First-principles data

PBEsol+DMFT gives CrRu3 intermetallic (Pm-3m) a maximum long-time d-shell magnetic moment in the paramagnetic phase of 0.530 μB, a maximum instantaneous local moment of a d shell of 2.160 μB and a quasiparticle mass enhancement factor m*/m_b of 1.336.

TASK predicts that ordered Ga0.25In0.5Al0.25N (Cmmm) (at the lattice parameters of ScIn2AlN4) has a computed energy band gap of 1.45 eV.

r²SCAN predicts that YSc3P4 (yttrium scandium phosphide) (Pm-3m) has a v_t (polycrystal) of 4.335 km/s and a θ_D from elastic constants of 526.3 K.

N12 gives CuAgGeS2Te (Cm) an electron effective mass of 0.11 mₑ.

HSE06+D3(BJ) predicts that AlSbSiS (P3m1) has a formation energy from the elements of -0.38 eV per atom.

r²SCAN gives PdSb2 (palladium antimonide) (Pnnm) (+2.4% strain applied along the [010] axis) a unit-cell parameter a of 5.278 angstrom, a length of lattice vector b of 6.739 angstrom, a c-axis length of 4.079 angstrom, a mass density of 8.011 g/cm³, a nearest-neighbor distance averaged over all atoms of 2.693 angstrom and a minimum first-shell distance around Sb of 2.693 angstrom. Experimentally, unstrained PdSb2 (pyrite, Pa-3) has a density of 8.625 g/cm³ (298 K).

LDA predicts that YCuZn intermetallic (Cmcm) (at the lattice parameters of YPdZn) has a N(E) within ~0.2 eV of E_F of 0.687 states/eV per atom.

r2SCAN+rVV10 gives Ta5Pd2 intermetallic (I4/mmm) a N(E) within ~0.2 eV of E_F of 0.788 states/eV per atom.